Computed values

We ran LAK on r2SCAN geometries on an O atom (bonded to 1 In, 1 Ga and 1 Zn at 1.85 to 2.01 Å) in InGaZnO4 in the amorphous state (pristine, quenched model 1) (remark: such values missed their lab check; a learned potential made the glass) and found that its C_Q(¹⁷O) is 4.86 MHz. We ran r2SCAN on an O atom (bonded to 4 In; 3.07 Å from the defect) at interstitial H (charge +1; as a hydroxyl; nearest metals In at 2.5 Å, Zn at 2.6 Å, In at 2.8 Å, In at 2.8 Å and Zn at 2.8 Å) in a-InGaZnO (In:Ga:Zn = 3:1:1) (remark: such values missed their lab check; a learned potential made the glass; includes a lasting rearrangement of the glass) and found that its C_Q(¹⁷O) is 3.49 MHz and its quadrupolar asymmetry parameter η_Q is 0.07. When an O atom (bonded to 1 In, 1 Ga and 2 Zn at 1.91 to 2.15 Å) (the lower in coupling of 2 such) in a-InGaZnO (In:Ga:Zn = 1:1:2) (pristine, quenched model 4) is calculated with LAK on r2SCAN geometries (remark: such values missed their lab check; a learned potential made the glass), the C_Q(¹⁷O) is -2.88 MHz. When an O atom (bonded to 2 In, 1 Ga and 1 Zn; 3.15 Å from the defect) at interstitial H (charge +1; as a hydroxyl; nearest metals In at 2.6 Å, In at 2.6 Å, In at 2.7 Å, Ga at 2.8 Å and Ga at 2.9 Å) in amorphous In-Ga-Zn oxide (In:Ga:Zn = 3:1:2) is calculated with LAK on r2SCAN geometries (remark: such values missed their lab check; a learned potential made the glass), the C_Q(¹⁷O) is 3.71 MHz. When an O atom (bonded to 2 In, 1 Ga and 1 Zn; 3.46 Å from the defect) at interstitial H (charge -1; as a hydroxyl; nearest metals Zn at 2.3 Å, Ga at 2.4 Å, Ga at 2.4 Å, In at 2.8 Å and In at 2.9 Å) in a-InGaZnO (In:Ga:Zn = 2:2:1) is calculated with HSE06 on r2SCAN geometries (remark: such values missed their lab check; a learned potential made the glass; it may ionize in a larger cell; metals trap two of the electrons, and in HSE06 such forms are almost never as stable as charge +1), the C_Q(¹⁷O) is -2.94 MHz. When an O atom (bonded to 2 In and 2 Zn; 2.90 Å from the defect) at interstitial H (charge -1; as a hydroxyl; nearest metals Zn at 2.4 Å, In at 2.6 Å, Zn at 2.6 Å, In at 2.7 Å and Zn at 2.9 Å) in amorphous In-Ga-Zn oxide (In:Ga:Zn = 5:1:3) is calculated with HSE06 on r2SCAN geometries (remark: such values missed their lab check; a learned potential made the glass; it may ionize in a larger cell; metals trap two of the electrons, and in HSE06 such forms are almost never as stable as charge +1; includes a lasting rearrangement of the glass), the C_Q(¹⁷O) is -2.17 MHz. We ran HSE06 on r2SCAN geometries on an O atom (bonded to 3 Zn; to 4 Zn without the defect; 2.72 Å from the defect) at an O vacancy holding two H (charge +2; as one H on metal and a hydroxyl; the missing O was bonded to 2 Ga and 1 Zn; nearest metals Ga at 1.4 Å, Zn at 1.9 Å, Ga at 2.3 Å, Zn at 3.6 Å and Zn at 3.6 Å) in amorphous oxide of Ga and Zn in the atomic ratio 1:5 (remark: such values missed their lab check; a learned potential made the glass; includes a lasting rearrangement of the glass) and found that its C_Q(¹⁷O) is 5.10 MHz. We ran r2SCAN on an O atom (bonded to 2 In and 1 Ga; 3.50 Å from the defect) at an O vacancy (charge 0; the missing O was bonded to 3 In; nearest metals In at 1.7 Å, In at 1.9 Å, In at 2.6 Å, Ga at 3.4 Å and Ga at 3.5 Å) in amorphous oxide of In and Ga in the atomic ratio 1:1 (remark: such values missed their lab check; a learned potential made the glass) and found that its C_Q(¹⁷O) is 4.36 MHz and its quadrupolar asymmetry parameter η_Q is 0.82. When an O atom (bonded to 3 In and 1 Ga; 3.02 Å from the defect) at an O vacancy holding one H (charge +1; as H on metal; the missing O was bonded to 3 In and 1 Ga; nearest metals In at 2.1 Å, In at 2.4 Å, In at 2.5 Å, Ga at 3.2 Å and Ga at 3.4 Å) in amorphous oxide of In and Ga in the atomic ratio 3:1 is calculated with LAK on r2SCAN geometries (remark: such values missed their lab check; a learned potential made the glass; includes a lasting rearrangement of the glass), the C_Q(¹⁷O) is -2.81 MHz. We ran r2SCAN on an O atom (bonded to 3 In and 1 Zn at 1.95 to 2.26 Å) in a-InGaZnO (In:Ga:Zn = 10:1:1) (pristine, quenched model 2) (remark: such values missed their lab check; a learned potential made the glass) and found that its C_Q(¹⁷O) is -1.67 MHz and its quadrupolar asymmetry parameter η_Q is 0.66. When an O atom (bonded to 3 Ga at 1.83 to 1.99 Å) (the highest in coupling of 3 such) in Ga2O3 in the amorphous state (pristine, quenched model 2) is calculated with LAK on r2SCAN geometries (remark: such values missed their lab check; a learned potential made the glass), the C_Q(¹⁷O) is 6.61 MHz. We ran r2SCAN on an O atom (bonded to 3 In and 1 Ga; 3.24 Å from the defect) at an O vacancy holding two H (charge 0; as two H on metals; the missing O was bonded to 1 Ga and 3 Zn; nearest metals Zn at 1.7 Å, Zn at 1.9 Å, Zn at 1.9 Å, Ga at 2.4 Å and In at 3.5 Å) in a-InGaZnO (In:Ga:Zn = 1:2:1) (remark: such values missed their lab check; a learned potential made the glass; includes a lasting rearrangement of the glass) and found that its C_Q(¹⁷O) is -3.15 MHz and its quadrupolar asymmetry parameter η_Q is 0.67. We ran LAK on r2SCAN geometries on an O atom (bonded to 2 Ga and 1 Zn at 1.85 to 1.88 Å) in a-InGaZnO (In:Ga:Zn = 1:3:2) (pristine, quenched model 2) (remark: such values missed their lab check; a learned potential made the glass) and found that its C_Q(¹⁷O) is 4.91 MHz. When an O atom (bonded to 4 In; 3.78 Å from the defect) at interstitial H (charge +1; as a hydroxyl; nearest metals In at 2.4 Å, In at 2.6 Å, In at 2.7 Å, Zn at 2.7 Å and In at 3.1 Å) in a-InGaZnO (In:Ga:Zn = 4:1:1) is calculated with HSE06 on r2SCAN geometries (remark: such values missed their lab check; a learned potential made the glass), the C_Q(¹⁷O) is -1.43 MHz. We ran HSE06 on r2SCAN geometries on an O atom (bonded to 3 In and 1 Zn; 3.42 Å from the defect) at an O vacancy holding one H (charge -1; as H on metal; the missing O was bonded to 3 In and 1 Zn; nearest metals In at 1.7 Å, In at 2.3 Å, In at 2.5 Å, In at 2.5 Å and Zn at 3.5 Å) in amorphous oxide of In and Zn in the atomic ratio 1:1 (remark: such values missed their lab check; a learned potential made the glass; it may ionize in a larger cell; metals trap two of the electrons, and in HSE06 such forms are almost never as stable as charge +1) and found that its C_Q(¹⁷O) is -1.47 MHz. When an O atom (bonded to 2 In, 1 Ga and 1 Zn; 3.85 Å from the defect) at an O vacancy holding two H (charge 0; as two H on metals; the missing O was bonded to 2 In, 1 Ga and 1 Zn; nearest metals Zn at 1.9 Å, Ga at 2.1 Å, In at 2.5 Å, In at 3.1 Å and In at 3.6 Å) in a-InGaZnO (In:Ga:Zn = 3:2:1) is calculated with LAK on r2SCAN geometries (remark: such values missed their lab check; a learned potential made the glass), the C_Q(¹⁷O) is -2.75 MHz. We ran r2SCAN on an O atom (bonded to 3 In and 1 Zn; to 3 In and 1 Ga without the defect; 2.70 Å from the defect) at interstitial H (charge -1; as a hydroxyl; nearest metals Ga at 2.5 Å, Ga at 2.6 Å, In at 2.7 Å, In at 2.7 Å and In at 2.8 Å) in a-InGaZnO (In:Ga:Zn = 2:1:1) (remark: such values missed their lab check; a learned potential made the glass; metals trap two of the electrons, and in HSE06 such forms are almost never as stable as charge +1; includes a lasting rearrangement of the glass) and found that its C_Q(¹⁷O) is -1.44 MHz and its quadrupolar asymmetry parameter η_Q is 0.79. When an O atom (bonded to 3 In and 1 Ga at 1.84 to 2.56 Å) in a-InGaZnO (In:Ga:Zn = 4:2:3) (pristine, quenched model 2) is calculated with r2SCAN with semicore states (remark: such values missed their lab check; a learned potential made the glass), the C_Q(¹⁷O) is -3.81 MHz. We ran HSE06 on r2SCAN geometries on an O atom (bonded to 3 In and 1 Zn; 3.91 Å from the defect) at interstitial H (charge -1; as H on metal; nearest metals Zn at 1.7 Å, In at 1.8 Å, Zn at 3.0 Å, In at 3.2 Å and In at 3.3 Å) in amorphous oxide of In and Zn in the atomic ratio 2:1 (remark: such values missed their lab check; a learned potential made the glass; usually not the lowest form at this charge; the sign means little, as η is near 1) and found that its C_Q(¹⁷O) is -1.73 MHz. When an O atom (bonded to 1 In and 2 Ga; 2.96 Å from the defect) at an O vacancy holding one H (charge -1; as H on metal; the missing O was bonded to 1 In, 1 Ga and 1 Zn; nearest metals Ga at 1.9 Å, Zn at 1.9 Å, In at 2.2 Å, In at 3.5 Å and Ga at 3.5 Å) in amorphous In-Ga-Zn oxide (In:Ga:Zn = 2:1:2) is calculated with HSE06 on r2SCAN geometries (remark: such values missed their lab check; a learned potential made the glass; it may ionize in a larger cell; metals trap two of the electrons, and in HSE06 such forms are almost never as stable as charge +1), the C_Q(¹⁷O) is -3.50 MHz.